Computed values

Task: estimate the optB88-vdW//rev-vdW-DF2 result for CH₃CHI on the cymene-covered Ru(0001) surface (0.6 cymene nm⁻²) (1.59 nm² cell, cymene: p-cymene) (remark: the same calculation in rev-vdW-DF2 missed its lab check on clean surfaces).
Answer: formation energy relative to CH₄(g), HI(g) and H₂(g) 1.94 eV

Q: What does r²SCAN give for Te_As at the Ga-core Lomer edge dislocation in GaAs (gallium arsenide) (space group F-43m, #216) (Burgers vector 1/2⟨110⟩, line along ⟨110⟩, glide plane (001), core structure: 5/7 ring, one defect per 16.0 Å of line) (remark: the crystal between the cell's cores is strongly sheared)?
A: The distance between Te and its closest neighboring atom at the core, charge +1 is 2.74 Å, the net atomic charge of Te at the dislocation core from Löwdin population analysis, charge state +1 is 0.16 e, the distance from the dislocation core center to the most stable site, q = +1 is 2.6 Å and the excess Voronoi volume, in the undecorated dislocation core, of the lowest-energy site for defect charge +1 is 23.7 %.

Q: What does PBEsol on rescaled r²SCAN geometries give for the bound Cl–vacancy pair, with the vacancy on the V site, in V₂AlC (vanadium aluminum carbide) (space group P6₃/mmc, #194) (Cl adjacent to 3 V, after one Al hops from its regular site into the V vacancy) (remark: not checked against measurements)?
A: The ZPE-uncorrected E_bind(Cl_i–vacancy) with attraction taken as positive is 3.92 eV and the trapping energy of interstitial chlorine at the vacancy (positive if trapping is favourable, including r2SCAN zero-point energy) is 3.92 eV.

Task: estimate the ωB97M-V//ωB97X-D3(BJ) result for the gas-phase dissociation Nb(tBu)Cl4⁺ (in loosely held pieces) → NbCl4⁺ + tBu (remark: not checked against measurements).
Answer: E_diss at 0 K 1.69 eV

Task: estimate the HISS result for As on Ga's site near the interface of Al2O3 on cation-terminated In0.5Ga0.5As(001) (3.1 Å into the In0.5Ga0.5As from interface 1, the upper cation-terminated (001) face of In0.5Ga0.5As against Al2O3) (remark: one site in one model; the same calculation in HSE06 missed its lab check).
Answer: E(+2/+1) − E_V, with E_V of In₀.₅Ga₀.₅As 0.39 eV

Task: estimate the PBE0-D3(BJ)//ωB97X-D3(BJ) result for the gas-phase dissociation Zr(NCO)(NMe2)3 → Zr(NMe2)3 + NCO (remark: not checked against measurements).
Answer: energy required to break the bond at T = 0 K 5.38 eV

Q: What does HSE06-D3(BJ) on r²SCAN+rVV10 geometries give for a parallel bilayer of GaSe-type AlS on PtS2 in AbC CaaC stacking (stacking sequence read from the bottom up, capital letters denote anions, lattice-matched by strain) (remark: not checked against measurements)?
A: The dipole potential step (upper vacuum relative to lower vacuum) is 37.1 mV.

Task: estimate the ωB97X-D3(BJ) result for the abstraction reaction SiHCl₃ + GeH₃ → SiHCl₂ + GeH₃Cl in the gas phase.
Answer: molar reaction entropy Δ_rS at T = 298 K and p = 1 bar 16.6 J/(mol K) and zero-point energy difference (products minus reactants) 3.7 kJ mol⁻¹

Task: estimate the result of a mean-field microkinetic model on rev-vdW-DF2 (worse than guessing on published processes) for a thermal Ti(C₆H₆)₂–Si₃H₈ ALD cycle for TiSi₂ on the Si/Ti-terminated (131) face of C54-TiSi₂ (a < b < c) (doses: 10 Pa for 2 s then 100 Pa for 10 s, with 5 s purges) (remark: this model missed its lab check; the model has no sink for the precursor's carbon, so any that stays limits growth; saturation is unsure, as dense layers rebuild the surface; no growth of TiSi2, with solid SiC favoured; that may be false, as this functional puts deposition too far uphill).
Answer: net Si loading per cycle at T = 400 °C 0.00 atoms/nm² and net Ti loading per cycle at T = 400 °C 0.00 atoms/nm²

Q: What does r²SCAN give for the Sn-doped Σ5 (001) twist grain boundary of bcc Mo (Mo-site substitution, solute areal density 2.01 nm⁻²)?
A: The min. Sn-Mo interatomic distance, d_min is 2.77 Å, the net Bader charge of the Sn solute atom is -0.15 e and the grain boundary expansion relative to the clean boundary, measured along the boundary normal is 0.10 Å.

Task: estimate the r²SCAN+rVV10 result for a substrate-free Hf₀.₅Zr₀.₅O₂ film with a thickness of 6 cation layers, cut parallel to the (001) plane of the polar Pca21 crystal (polar axis ∥ c, Hf–Zr alternating planes, 1×2 cell, 2(OH⁻ on +P face + H⁺ on −P face), 2 Nd on Hf and 1 V_O per 53 Å² cell, dopants away from both surfaces in the middle layers) (remark: not checked against measurements; the doped film is only metastable).
Answer: ⟨ECoN⟩ of Nd 6.05, avg. bond length (Nd) 2.344 Å, mean net atomic charge of Nd from Bader analysis 2.14 e, shortest interatomic distance d(Nd–Nd) 3.53 Å, minimum Nd–oxygen vacancy separation 1.82 Å and average change in bond vectors far from the dopants 0.15 Å

Task: estimate the r²SCAN+rVV10 result for the ligand transfer F* + Hacac → acac* + HF, which hands acac to a top Al atom (originally bonded to 5 F) on α-AlF₃ (11-20) surface (periodic surface cell, 1.39 nm² in area) (remark: the product has a lower form).
Answer: zero-point energy correction to the reaction energy, from separated reactants to separated products -0.09 eV

Task: estimate the PBEsol ΔSCF on r²SCAN+rVV10 geometries result for a surface O atom (bonded to Al, and to Si of the adsorbate; level with the adsorbate-free surface's top heavy atom) beside the adsorbed product of the step O-H* + Si2Cl6 → O-Si(SiCl3)Cl2* + HCl (SiCl3 = trichlorosilyl) on AlN(10-10) surface with every topmost Al capped by one OH and every topmost N by one H (1.08 nm⁻² coverage) (remark: its lab check passed, but had no case like this; the surface is metastable, as it has a lower form; the product may have lower forms).
Answer: O 1s binding energy (referenced to the vacuum level of the adsorbate-free surface, calibrated to one measured line) 536.37 eV

Q: What does r²SCAN on HSE06 geometries give for a Nb atom occupying a Hf lattice site adjacent to interstitial O in monoclinic hafnium oxide (charge -2, spin 1/2, about C1 symmetry, nucleus: O with 2 Hf at 2.07 to 2.16 Å, 1 Nb at 2.08 Å and 2 O at 2.31 to 2.37 Å, part of the defect, 2.08 Å from the atom with the most spin)?
A: The electric quadrupole interaction constant eQV_zz/h of O-17 is 2.09 MHz and the integrated spin magnetization in the atom's Voronoi volume is 0.031 electrons.

Task: estimate the PBEsol on HSE06 geometries result for a Hf atom occupying a Ge lattice site adjacent to a Si atom occupying a Ge lattice site in α-quartz germanium dioxide (charge +1, spin 1/2, about C1 symmetry, nucleus: Si with 4 O at 1.59 to 1.69 Å, part of the defect, 1.69 Å from the atom with the most spin) (remark: HSE06, which gave the structure, may spread the hole too far).
Answer: integrated spin magnetization in the atom's Voronoi volume -0.009 electrons

Q: What does DD-PBE0 on HSE06 geometries give for a Li atom occupying a Ga lattice site adjacent to an interstitial H atom in wurtzite gallium nitride (charge 0, spin 1/2, about Cs symmetry, nucleus: Ga with 4 N at 1.93 to 1.98 Å and 1 Li at 2.69 Å, 1.98 Å from the atom with the most spin) (remark: the isotropic part lacks core polarization)?
A: The gallium-69 contact hyperfine constant is -91.4 MHz and the axial hyperfine coupling constant b of ⁶⁹Ga (with A∥ = a + 2b) is 2.37 MHz.

Q: What does rev-vdW-DF2 give for C occupying a subsurface interstitial site under ferromagnetic Co(0001) (C in its lowest-energy position at depths up to 2.15 Å, 2.1 atoms nm⁻²)?
A: The wavenumber ν̃ of the lowest of three localised carbon vibrations in a static lattice is 609 cm-1, the second lowest of the three C normal-mode frequencies in a rigid host is 616 cm-1 and the C local vibrational mode (LVM) frequency, highest of three, host frozen is 617 cm-1.

Q: What does r²SCAN give for Na diffusing by the vacancy mechanism in MoC (molybdenum monocarbide) (space group P-6m2, #187) (at a Mo lattice site with a paired Mo vacancy, rich limits bounded by the pure elements or by spontaneously forming vacancies, no competing compounds included) (remark: this method missed its lab check; diffusion in real samples may be far faster)?
A: The activation energy of diffusion with equilibrium vacancies, Mo-rich is 8.32 eV and the activation energy of diffusion with equilibrium vacancies, C-rich is 7.89 eV.

Q: What does LAK ΔSCF on r²SCAN geometries give for an O atom (neighbours Ga at 1.81 Å (which has 4 O), Ga at 1.85 Å (4 O), In at 2.18 Å (5 O); 3.27 Å from the defect) at an O vacancy holding one H (charge +1; as H on metal; the missing O was bonded to 1 In and 2 Ga; nearest metals Ga at 1.6 Å, In at 2.3 Å, Ga at 2.7 Å, Ga at 2.9 Å and Ga at 3.2 Å) in amorphous In-Ga-O with In:Ga = 1:5 (remark: not checked against measurements; a learned potential made the glass; includes a lasting rearrangement of the glass; without the cell's charged background, about 0.2 eV higher per unit of positive charge)?
A: The oxygen 1s core-level binding energy minus its mean value in the film without defects is -0.30 eV.

Task: estimate the PBEsol ΔSCF on r²SCAN+rVV10 geometries result for an F atom (bonded to Ge of the surface) of reacted SF6 (split into F3S (on Ge), F (on Ge) and 2 × F (on Si)) on uncovered (100) face of Si₀.₅Ge₀.₅, reconstructed into asymmetric dimers with primitive (2×2) periodicity (0.82 nm⁻² coverage) (remark: not checked against measurements; one random arrangement of the alloy; other products may be lower).
Answer: E_B(F 1s) − E_B(F 1s, F bonded to S in SF₆ gas) -5.90 eV

Q: What does r²SCAN+rVV10 give for the reaction O-TiBr3* + H2O → O-TiBr2(OH)* + HBr (co-reactant's ligand exchange; following O-H* + TiBr4 → O-TiBr3* + HBr; the grafted Ti is bonded to one O and one OH of the surface) on OH-terminated anatase TiO₂(001) with 4.7 terminal OH groups per nm² (slab model with a 1.28 nm² lateral cell)?
A: The zero-point energy correction to the adsorption energy before reaction is 0.10 eV and the zero-point energy correction to the reaction energy from the separated reactants to the separated products is -0.07 eV.

Task: estimate the harmonic transition-state theory on rev-vdW-DF2 result for the reaction Al(dmap)I* → AlI* + dmap* on Al/Cu-terminated θ-CuAl2(101) (dmap: 1-dimethylamino-2-propoxide) (remark: this method missed its lab check on barriers).
Answer: log10(k_f/s⁻¹) at 200 °C -1.4, log10(k_f/s⁻¹) at 300 °C 1.3, log10(k_f/s⁻¹) at 400 °C 3.1 and log10 of the backward rate constant in site⁻¹ s⁻¹ at 300 °C and unit coverages 5.6

Task: estimate the r²SCAN+rVV10 result for AsH3 adsorbed on fluorinated wurtzite ZnO(10-10), with 11.9 F per nm² (coverage 0.75 per nm², intact) (remark: the surface is metastable, as it has a lower form).
Answer: d_min(As_ads-Zn_surf) 2.64 Å and largest adsorption-induced change in As-H bond length -0.016 Å

Q: What does harmonic transition-state theory on optB88-vdW//rev-vdW-DF2 give for the bond-breaking step that turns adsorbed CH₃CHCH₂ into adsorbed CH₂CHCH₂ plus hydrogen adatom on N/Ti-terminated TiN(100) (remark: the same calculation in rev-vdW-DF2 missed its lab check on barriers)?
A: The log10(k_f/s⁻¹) at 200 °C is 0.7, the log10(k_f/s⁻¹) at 300 °C is 2.6, the log10(k_f/s⁻¹) at 400 °C is 4.0, the log10 of the backward rate constant in site⁻¹ s⁻¹ at 300 °C and unit coverages is 5.2 and the log10 of the reaction probability per incident gas molecule at 300 °C is -8.8.

Task: estimate the r²SCAN+rVV10 result for the reaction O-Si(SiCl3)Cl2* + tBuOH → O-Si(SiCl3)Cl(OtBu)* + HCl (co-reactant's ligand exchange; following O-H* + Si2Cl6 → O-Si(SiCl3)Cl2* + HCl; the grafted Si is bonded to one O of the surface; SiCl3 = trichlorosilyl) on α-cristobalite SiO₂(101) slab with 4.9 single Si–OH groups per square nanometer of surface (simulation box cross-sectional area: 1.63 nm2).
Answer: outward dipole moment change Δμ per cell after the reaction step, relative to the surface before it, excluding any gas-phase product 0.33 e Å

Task: estimate the r²SCAN result for a free-standing wire, 1.02 nm across and running along [100], of Al₃Ti (titanium trialuminide) (space group I4/mmm, #139) (D0₂₂ structure, 20 atoms per repeat, Al₁₅Ti₅, 300 K, current along the wire axis) (remark: not checked against measurements; magnetic here, unlike the bulk, perhaps spuriously; functionals differ widely on its moments; a lower magnetic state may have been missed).
Answer: ballistic Landauer conductance at μ − E_F = -0.2 eV 4.84 G₀, ballistic Landauer conductance at μ − E_F = -0.1 eV 4.06 G₀, ballistic Landauer conductance at μ − E_F = +0.1 eV 2.26 G₀ and ballistic Landauer conductance at μ − E_F = +0.2 eV 3.41 G₀

Task: estimate the r²SCAN+rVV10 result for a Cl atom (in BCl2; bonded to B; one of 2 alike) of reacted BCl3 (split into BCl2 (on Si) and Cl (on Si)) on bare Si(111), with adatoms and rest atoms (2×2) (coverage 0.65 per nm²) (remark: the real surface's full reconstruction is left out; other products may be lower).
Answer: r(Cl-B) 1.75 Å and Δz above the uppermost heavy atom of the adsorbate-free surface 1.9 Å

Task: estimate the RPBE//rev-vdW-DF2 result for the reaction Mo((CH3)3CN)2(N(CH3)2)2* → Mo(CH3C(CH2)(CH3)N)((CH3)3CN)(N(CH3)2)2* + H* on Si-terminated tetragonal MoSi2(112) precovered with 4.8 H per nm² (slab area 1.65 × 10⁻¹⁴ cm² per cell) (remark: the reactant is unbound in this method, so this means little).
Answer: forward activation barrier from the adsorbed reactant 1.93 eV

Task: estimate the r²SCAN+rVV10 + harmonic transition-state theory on rescaled r²SCAN geometries and vibrations result for Cl migration by the interstitial mechanism in RuTi (space group Pm-3m) (under 1 bar each of HCl and H2, as if the solution stayed dilute and no compound formed) (remark: not checked against measurements).
Answer: log10 permeability in atoms/(m·s) at 100 °C -81.0, log10 permeability in atoms/(m·s) at 400 °C -37.3 and log10 permeability in atoms/(m·s) at 800 °C -16.9

Q: What does LAK on r²SCAN geometries give for an O atom (bonded to 2 In and 1 Ga; 2.67 Å from the defect) at an O vacancy holding two H (charge 0; as two H on metals; the missing O was bonded to 1 In and 2 Ga; nearest metals Ga at 2.1 Å, In at 2.1 Å, Ga at 2.4 Å, Ga at 3.2 Å and In at 3.7 Å) in amorphous In-Ga-Zn-O (In:Ga:Zn = 3:2:1) (remark: such values missed their lab check; a learned potential made the glass)?
A: The C_Q(¹⁷O) is 3.95 MHz.

Task: estimate the LDA result for polar orthorhombic (Pca21) Hf0.5Zr0.5O2 with Gd on 12.5% of the cation sites, Si on 6.25% of the cation sites and compensating vacancies on 3.12% of the O sites (stress-free, one quasi-random Hf13Zr13Gd4Si2O62 cell) (remark: not checked against measurements; a more distorted form of the stress-free polar phase is lower).
Answer: B_H 200 GPa and G_H 86 GPa

Q: What does binary-encounter-Bethe (BEB) theory on G0W0 levels//ωB97X-D3(BJ) give for gaseous ScCl (name: scandium monochloride) (remark: not checked against measurements; a ground state's spin is unsure; spin-contaminated)?
A: The total ionization cross section at an incident electron energy of 8 eV is 0.504 Å², the total ionization cross section at an incident electron energy of 10 eV is 1.18 Å², the total ionization cross section at an incident electron energy of 12 eV is 1.87 Å², the total ionization cross section at an incident electron energy of 15 eV is 3.45 Å², the total ionization cross section at an incident electron energy of 20 eV is 5.40 Å² and the total ionization cross section at an incident electron energy of 30 eV is 7.48 Å².